First-principles data

Task: estimate the r2SCAN ΔSCF on r2SCAN+rVV10 geometries result for a Cl atom (no bond to the surface; accepting 4 H bonds from O) of reacted Si2Cl6 (split into Cl5Si2 (on O) and Cl (with no bond to the surface)) on a-HfO$_{2}$ functionalized with OH at 6.7 groups/nm² (coverage 0.84 per nm²) (remark: not checked against measurements; one small patch, and a learned potential made the glass; other products may be lower).
Answer: Cl 2p3/2 binding energy minus that of Cl bonded to Si in gaseous Si$_{2}$Cl$_{6}$ -4.47 eV, Cl 2p3/2 binding-energy shift excluding final-state relaxation, relative to Cl bound to Si in gaseous Si$_{2}$Cl$_{6}$ -3.32 eV and final-state contribution to the Cl 2p3/2 core-level shift relative to Cl bonded to Si in gas-phase Si$_{2}$Cl$_{6}$ -1.15 eV

Q: What does r2SCAN+rVV10 give for the reaction Al-O + H2S → Al-SH + H-O of one molecule with one Al-O bond in a-Al$_{2}$O$_{3}$ (at one 1.82 Å bond picked as typical, with the attacked Al bonded to 5 O, and the leaving O to 3 Al at angles of 118° and 132° to the bond, in the product) (remark: a learned potential made the glass; other bonds change too; the attacked bond doesn't fully break)?
A: The distance of the departing oxygen atom from the attacked aluminum atom is 2.01 Å, the distance between the attacked Al and the S of the molecule is 2.37 Å, the S(molecule)–H(transferred) distance is 2.53 Å and the separation between the departing oxygen and the hydrogen being transferred is 0.99 Å.

Q: What does PBE0-D3(BJ)/SMD//B3LYP-D4 with no outer waters give for C$_{3}$H$_{6}$NO$_{2}$⁻ binding to [Ru(H$_{2}$O)$_{6}$]³⁺ in water to give [Ru(C$_{3}$H$_{6}$NO$_{2}$)(H$_{2}$O)$_{4}$]²⁺ with release of 2 H$_{2}$O (ligand, in any protonation state: β-alaninate) (remark: the same calculation in ωB97M-V/SMD missed its lab check; the method's mean absolute error on like measurements is 8.8 log units)?
A: The log₁₀ K$_{bind}$ (25 °C) is 31.2.

Task: estimate the LC-ωPBE-D3(BJ)/SMD//B3LYP-D4 with no outer waters result for the aqueous conversion of [Pb(C6H4O2)(H2O)2] (distorted seesaw, singlet, ligand bound by 2 phenolic O) to [Pb(C6H4O2)(H2O)] (trigonal pyramidal, singlet, ligand bound by 2 phenolic O) (balanced by liquid water; ligand, in any protonation state: catecholate) (remark: not checked against measurements).
Answer: ΔG° at 25 °C -7.6 kJ mol⁻¹

Q: What does ωB97M-V//r2SCAN+rVV10 give for pyrrole adsorbed on β-Si3N4(0001) with 6.0 F and 6.0 NH per nm² (coverage 0.67 per nm², intact) (remark: not checked against measurements)?
A: The E$_{slab}$+ads − E$_{slab}$ − E$_{ads}$,free is -0.48 eV.

Task: estimate the scalar-relativistic CCSD(T) result for an isolated pair of neutral In and Sb atoms (lowest electronic state found, head-on collision, by centre-of-mass energy) (remark: not checked against measurements; less sure, as one determinant describes the pair poorly).
Answer: turning-point distance for a collision energy of 300 eV 0.993 Å

Task: estimate the HSE06-D3(BJ)//r2SCAN+rVV10 result for the etch step (*O)3SiF + HF(g) + H2O(g) → (*O)2SiF2 + *OH + H2O(g) (HF breaking the Si-O back bond, with H2O as the proton's relay) on α-cristobalite SiO2(101) with 4.9 F per nm² (1.63 nm² cell) (remark: r2SCAN+rVV10 missed its lab check on barriers; a lower path may exist).
Answer: energy barrier from the adsorbed reactants to the transition state 1.01 eV, barrier height relative to the separated reactants 0.19 eV and reverse activation barrier with respect to the adsorbed final state 0.58 eV

Task: estimate the HSE result for O_i defect in amorphous In-Ga oxide, cation ratio In:Ga = 1:2 (at a site where it rests at charge 0 as a peroxide ion, with O bonded to Ga at 1.90 Å, Ga at 1.97 Å, and O bonded to In at 2.15 Å, In at 2.26 Å) (remark: a learned potential made the glass; not checked against measurements, and a related check on crystals missed; a single hole may be bound too weakly; one site in one model).
Answer: (0/-1) acceptor level below the conduction band 0.89 eV, (-1/-2) double acceptor level below the conduction band 1.61 eV, (0/-1) acceptor level above the valence band 2.07 eV and (-1/-2) double acceptor level above the valence band 1.35 eV

Q: What does r2SCAN + spin-orbit coupling + Boltzmann transport with a constant mean free path give for scandium iridium boride (ScIr$_{3}$B) (Pm$\bar{3}$m, no. 221) (r2SCAN structure) (remark: not checked against measurements)?
A: The transverse ordinary magnetoresistance Δρ/ρ$_{0}$ (three-axis mean, B × mean free path = 100 T·nm) is 0.40 %, the transverse ordinary magnetoresistance Δρ/ρ$_{0}$ (three-axis mean, B × mean free path = 1000 T·nm) is 21 %, the longitudinal orbital MR ratio [ρ(B) − ρ(0)]/ρ(0) at Bℓ = 100 T nm, three-axis mean is 0.33 % and the longitudinal orbital MR ratio [ρ(B) − ρ(0)]/ρ(0) at Bℓ = 1000 T nm, three-axis mean is 18 %.

Q: What does ωB97M-V//ωB97X-D3(BJ) give for gaseous InCl2(NEtMe) (name: dichloro(ethylmethylamido)indium) (remark: the ion is at best metastable)?
A: The energy of the relaxed cation relative to the cation at the neutral geometry is -0.47 eV.

Q: What does HSE give for P21/c HfO$_{2}$ with 18.8% of the cations replaced by Er, charge-balanced by O vacancies at 4.69% site concentration (stress-free, one quasi-random Hf26Er6O61 cell) (remark: not checked against measurements)?
A: The direction-averaged optical permittivity is 4.10.

Task: estimate the r2SCAN-D4//ωB97X-D3(BJ) result for the gas-phase dissociative ionization e⁻ + SiH2(OMe) → SiH(OMe) + H⁺ + 2 e⁻ (remark: not checked against measurements).
Answer: thermochemical onset at 0 K 16.15 eV

Q: What does r²SCAN give for Si substituting for C close to the interface between SiO$_{2}$ and 4H-SiC(11$\bar{2}$0) (3.7 Å into the 4H-SiC from interface 2, at a site bonded to 4 Si) (remark: one site in one model; includes a wider rearrangement of the stack; not converged with the cell's size; the same calculation in HSE06 missed its lab check)?
A: The effective Hubbard correlation energy U of the defect at charge 0 is 2.20 eV.

Task: estimate the PBE0-D3(BJ)//ωB97X-D3(BJ) result for the gas-phase dissociative ionization e⁻ + SeOBr2 → SeOBr⁺ + Br + 2 e⁻ (remark: not checked against measurements).
Answer: thermochemical onset at 0 K 11.16 eV

Q: What does HSE06 (partly with r2SCAN force constants) + T-matrix and Boltzmann transport give for Zn substituting for C (Zn$_\text{C}$) in 4H-SiC (4H polytype, hexagonal (h) C site, charge +1, 3 unpaired electrons, no free-carrier scattering, 1e20 defects/cm³, averaged over directions) (remark: the same calculation in r2SCAN missed its lab check on dopants that give free carriers; the defect's scattering is probably a little low; leaves out scattering by the defect's spin or reorientation; from a small supercell, whose images affect the defect strongly)?
A: The LTC at 300 K with the defect modelled solely by changes in interatomic force constants is 233 W/(m K).

Q: What does r2SCAN+rVV10 give for vacancy-compensated Er-doped Pca2₁ ZrO$_{2}$, Er on 6.25% of cation sites and vacancies on 1.56% of O sites (stress-free, one quasi-random Zr30Er2O63 cell) (remark: not checked against measurements)?
A: The direction-averaged optical permittivity is 4.98.